{"formula": "hexagonal La2O3", "sg": "P-3m1", "case": "Ge_La–H_i, charge +1, spin 1/2, about Cs symmetry, nucleus: Ge with 4 O at 1.86 to 1.93 Å, part of the defect and with the most spin", "xc": "r2SCAN on HSE06 geometries", "remark": "this charge is never the stable one", "quadrupole coupling eQVzz/h of ⁷³Ge [MHz]": 27.0, "net spin on the atom (in its Voronoi cell) [electrons]": 0.336}
{"formula": "hydroxylated α-quartz SiO2(10-10) with 7.6 vicinal silanols nm⁻²", "case": "etch step (*O)2Si(OH)2 + H2O(g) → (*O)Si(OH)3 + *OH (H2O breaking the Si-O back bond, with a neighbouring group of the surface as the proton's relay; once the site has reacted with 1 H2O), A_cell = 1.31 nm²", "xc": "transition-state theory on r2SCAN+rVV10", "remark": "this method missed its lab check on barriers; a higher saddle may lie on the way", "log10 of the rate of crossing the barrier in s⁻¹ (from the gas at 1 Torr, per free site, 25 °C)": -14.2, "log10 of the rate of crossing the barrier in s⁻¹ (from the gas at 1 Torr, per free site, 250 °C)": -7.8, "log10 of the rate of crossing the barrier in s⁻¹ (from the gas at 1 Torr, per free site, 600 °C)": -4.3, "log10 of the rate constant of crossing the barrier in s⁻¹ (from the adsorbed state, 25 °C)": -14.0, "log10 of the rate constant of crossing the barrier in s⁻¹ (from the adsorbed state, 250 °C)": -3.1, "log10 of the rate constant of crossing the barrier in s⁻¹ (from the adsorbed state, 600 °C)": 2.6}
{"formula": "monoclinic HfO2", "sg": "P21/c", "case": "S_O–V_O, charge -1, spin 1/2, on the O site with 3 Hf at a mean 2.08 Å and the O site with 3 Hf at a mean 2.08 Å, about C1 symmetry, nucleus: O with 4 Hf at 2.14 to 2.26 Å, 2.14 Å from the atom with the most spin", "xc": "DD-PBE0 on HSE06 geometries", "remark": "this charge is never the stable one", "isotropic ¹⁷O hyperfine coupling a [MHz]": -2.32, "axial ¹⁷O hyperfine coupling b (A∥ = a + 2b) [MHz]": -6.21, "net spin on the atom (in its Voronoi cell) [electrons]": 0.074}
{"formula": "bare Rh(111)", "case": "ordered monolayer of the phosphonic acid C12H11O3P (R-PO(OH)2 → RPO3H* + ½ H2, R = biphenyl-4-yl), 4.02 molecules per nm², 2 per cell", "xc": "rev-vdW-DF2", "mean number of bonds to the surface [per molecule]": 2, "mean bond length from the molecule's O to the surface's Rh [Å]": 2.12}
{"formula": "OsAl", "sg": "Pm-3m", "case": "Ir on Os's site, rich limits set by the pure elements or spontaneous vacancies, ignoring other compounds", "xc": "r²SCAN", "remark": "not checked against measurements", "solution energy (Os-rich, Ir from bulk Ir) [eV]": -1.34, "solution energy (Al-rich, Ir from bulk Ir) [eV]": -2.22}
{"formula": "clean α-Al2O3(0001) surface", "case": "band of the antisymmetric Al-O stretch of O bonded to three Al and Mo (mixed with the Al-F stretch of F bonded to Al and Mo; the lower in wavenumber of 2 such; one mode per cell) at the reacting site after the step MoF6 → MoF5* + F*, 1.4 nm² per periodic cell", "xc": "PBEsol", "remark": "not checked against measurements; the product may have lower forms; less sure, as it couples to atoms that were held; rough, from few k-points", "infrared intensity (per cell, summed over both in-plane directions) [km/mol]": 430}
{"formula": "an α-In2Se3-type monolayer of Ga2O3", "case": "in a form with sixfold metals and the middle anion off-centre, on its own relaxed lattice", "xc": "PBEsol", "remark": "not checked against measurements", "energy relative to the polar form [meV per 5-atom cell]": 50.75}
{"formula": "indium zinc oxide (amorphous, 2 In per 1 Zn)", "case": "Zn atom (bonded to 4 O; 3.16 Å from the defect) at an O vacancy (charge +2; the missing O was bonded to 3 In and 1 Zn; nearest metals In at 2.0 Å, Zn at 2.4 Å, In at 2.5 Å, In at 2.6 Å and Zn at 3.2 Å)", "xc": "r²SCAN", "remark": "not checked against measurements; a learned potential made the glass; without the cell's charged background, about 0.2 eV higher per unit of positive charge; with the core hole its sign may differ", "initial-state Zn 1s binding-energy shift (relative to its element's mean in the defect-free film) [eV]": 0.39, "initial-state Zn 1s binding-energy shift (relative to the same atom without the defect) [eV]": 0.27}
{"formula": "wurtzite ZnO", "sg": "P63mc", "case": "Mg on Zn's site next to Sn on Zn's site, charge +1, spin 1/2, about Cs symmetry, nucleus: Zn with 4 O at 1.94 to 2.04 Å, 3.31 Å from the atom with the most spin, mean of 2 alike", "xc": "PBEsol on HSE06 geometries", "remark": "probably depends on the cell's size", "quadrupole coupling eQVzz/h of ⁶⁷Zn [MHz]": 14.2, "net spin on the atom (in its Voronoi cell) [electrons]": 0.010}
{"formula": "wurtzite Zn0.67Mg0.33O with Na on 8.33% of the cation sites and compensating vacancies on 4.17% of the O sites", "case": "stress-free, one quasi-random Zn28Mg16Na4O46 cell", "xc": "r2SCAN+rVV10", "remark": "this method missed its lab check", "optical permittivity perpendicular to c": 3.58, "optical permittivity along c": 3.64}
{"formula": "amorphous In-Ga-Zn oxide (In:Ga:Zn = 10:1:1)", "case": "O atom (bonded to 4 In; 3.85 Å from the defect) at interstitial H (charge +1; as a hydroxyl; nearest metals In at 2.6 Å, In at 2.6 Å, Zn at 2.7 Å, In at 2.8 Å and In at 3.3 Å)", "xc": "r²SCAN", "remark": "such values missed their lab check; a learned potential made the glass", "quadrupole coupling C_Q of ¹⁷O [MHz]": -2.41, "field-gradient asymmetry η": 0.14}
{"formula": "fluorinated anatase TiO2(001) with 4.7 terminal F per nm², after adsorption of 4.7 HF per nm²", "case": "1.28 nm² slab cell", "xc": "r2SCAN+rVV10", "remark": "a rebuilt layer, which a real surface needn't reach; from a provisional projection", "mean F-Ti ICOHP (added F bonded to 2 Ti) [eV]": -3.49, "mean F-Ti bond order ICOBI (added F bonded to 2 Ti)": 0.40}
{"formula": "wurtzite BeO", "case": "Ga_Be, q = -1, defect density 1×10²⁰ cm⁻³, without phonon-carrier scattering", "xc": "HSE06 (partly with r2SCAN force constants) + T-matrix and Boltzmann transport", "remark": "the same calculation in r2SCAN missed its lab check on dopants that give free carriers; the defect's scattering is probably a little low", "mean phonon-defect scattering rate from the force-constant change alone (3 THz) [ns⁻¹]": 6.3, "mean phonon-defect scattering rate from the force-constant change alone (4 THz) [ns⁻¹]": 48, "mean phonon-defect scattering rate from the force-constant change alone (6 THz) [ns⁻¹]": 180, "mean phonon-defect scattering rate from the force-constant change alone (8 THz) [ns⁻¹]": 180, "mean phonon-defect scattering rate from the force-constant change alone (12 THz) [ns⁻¹]": 160, "mean phonon-defect scattering rate from the force-constant change alone (16 THz) [ns⁻¹]": 210}
{"formula": "GaP", "sg": "F-43m", "case": "(111)[11-2] shear loading, all other σij = 0", "xc": "r²SCAN", "volume change (at 42% shear strain) [%]": -4.8, "volume change (at 45.5% shear strain) [%]": -5.8, "volume change (at 49% shear strain) [%]": -6.8, "volume change (at 52.5% shear strain) [%]": -7.9}
{"formula": "Si3N4 on Si(001)", "case": "N atom (bonded to 1 H at 1.01 Å and 2 Si at 1.72 to 1.73 Å; bonded to the added H; 0.4 Å into the amorphous Si3N4 from the interface) at interstitial H (charge 0; spin moment 1 μB; 0.3 Å into the Si from the interface) in a stack", "xc": "r2SCAN ΔSCF on HSE06 geometries", "remark": "atoms' shifts narrowly missed their lab check; one small model of the interface; the mean of any spin-split line; the H stays a proton, with its electrons on the stack's own atoms", "core-level N 1s binding-energy shift (relative to the same atom without the defect) [eV]": 0.23}
{"formula": "amorphous Ga-Zn oxide (Ga:Zn = 5:1)", "case": "Ga atom (bonded to 5 O; to 4 O without the defect; 3.57 Å from the defect) at interstitial H (charge -1; as a hydroxyl; nearest metals Ga at 2.2 Å, Zn at 2.5 Å, Ga at 2.5 Å, Ga at 2.7 Å and Ga at 3.1 Å)", "xc": "LAK on r2SCAN geometries", "remark": "such values missed their lab check; a learned potential made the glass; metals trap two of the electrons; includes a lasting rearrangement of the glass", "quadrupole coupling C_Q of ⁷¹Ga [MHz]": -9.4}
{"formula": "defect complex of Ge_Ga and H near the interface of amorphous HfO2 on amorphous InGaZnO4", "case": "2.9 Å deep in a-InGaZnO4, measured from interface 1", "xc": "HSE06", "remark": "one site in one model", "net spin moment (charge state +2) [μB]": 0.00}
{"formula": "isolated slab with 6 metal-atom layers built from bulk ferroelectric Pca21 Hf0.5Zr0.5O2 in the (101) orientation", "case": "polar axis along c, alternating Hf and Zr planes, 1 OH⁻ adsorbed on the positive surface and 1 H⁺ on the negative surface per 37 Å² cell", "xc": "r2SCAN+rVV10", "remark": "not checked against measurements; the bare film is only metastable; sensitive to the arrangement of H", "change in ionisation energy from the bare film (from the bulk band edge, mean of both faces) [eV]": -0.73}
{"formula": "H interstitial in amorphous In-Ga-Zn-O (In:Ga:Zn = 2:2:1)", "case": "sample-averaged value", "xc": "HSE06 + transition-state theory with r2SCAN prefactors", "remark": "a learned potential made the glass; the activation energy is too high, to judge by measurements", "log10 of the defect's diffusivity in cm²/s (at 100 °C, Fermi level at the conduction band minimum, with trapping at charge -1)": -17.5, "log10 of the defect's diffusivity in cm²/s (at 200 °C, Fermi level at the conduction band minimum, with trapping at charge -1)": -14.1, "log10 of the defect's diffusivity in cm²/s (at 300 °C, Fermi level at the conduction band minimum, with trapping at charge -1)": -11.9, "log10 of the defect's diffusivity in cm²/s (at 400 °C, Fermi level at the conduction band minimum, with trapping at charge -1)": -10.4}
{"formula": "ferroelectric Pca2_1 Hf0.5Zr0.5O2(001) film sandwiched between Ti-terminated TiN(111) electrodes under short-circuit conditions", "case": "8 cation planes thick, ordered alloy, rock-salt TiN strained to fit the film, abrupt single-domain model, polarization counted from cubic fluorite, with W in place of all the outermost cations and 1 O added for each outermost cation at its top interface, polarized toward the top interface", "xc": "r2SCAN+rVV10", "remark": "not checked against measurements", "out-of-plane zero-field polarization of the structure in the film's middle (counted from cubic fluorite) [μC/cm²]": 64.9, "out-of-plane strain in the film's middle (relative to the bulk at the same in-plane lattice) [%]": -0.6, "mean out-of-plane polar cation-anion offset in the bulk [Å]": 0.29}
{"formula": "3C-SiC", "sg": "F-43m", "case": "B_C–B_Si, 3C polytype, charge -1, spin 1/2, about C3v symmetry, nucleus: Si with 4 C at 1.88 to 1.89 Å, 4.79 Å from the atom with the most spin, mean of 3 alike", "xc": "PBEsol on HSE06 geometries", "net spin on the atom (in its Voronoi cell) [electrons]": 0.003}
{"formula": "InMe3 adsorbed on AlN(10-10), with one NH2 on each top Al and one H on each top N", "case": "molecularly adsorbed at 1.08 per nm²", "xc": "rev-vdW-DF2//r2SCAN+rVV10", "remark": "not checked against measurements", "adsorption energy (negative if bound) [eV]": -0.83}
{"formula": "elementary step Ir(MeNC(Me)NMe)(CO)2* → Ir(CH3NC(CH3)NCH2)(CO)2* + H* on an O-precovered (7.4 nm⁻²) Ir(111) slab", "case": "1.61 nm² cell, Me-amd: N,N'-dimethylacetamidinate", "xc": "RPBE//rev-vdW-DF2", "energy of the transition state relative to the gas-phase reactant [eV]": 0.88, "energy of the transition state less that on the clean surface, both relative to the gas [eV]": 1.07}
{"formula": "S on N's site with added H near the interface of Si3N4 on the polar faces of GaN", "case": "3.9 Å from the Si3N4/Ga-face GaN(0001) interface (interface 1), on the GaN side", "xc": "HSE06", "remark": "one site in one model; a metastable level; this method missed its lab check", "transition level above valence band of GaN (+2/+1) [eV]": 3.21, "transition level above valence band of GaN (+1/0) [eV]": 2.08}